First-principles data

Within Stillinger-Weber (force field), 4H-ZnS (uniaxially strained by -3% along [11̄00]) is found to have a strain energy of 4.062 meV per atom and a uniaxial stress (+ tensile, − compressive) of -2.340 GPa.